{"formula": "Ti3Al2", "sg": "R-3m", "case": "Hf substituting for Ti (next to 7 Al and 7 Ti), 1 in 21", "xc": "DFT-r2SCAN", "ΔE_sub [eV]": 0.3}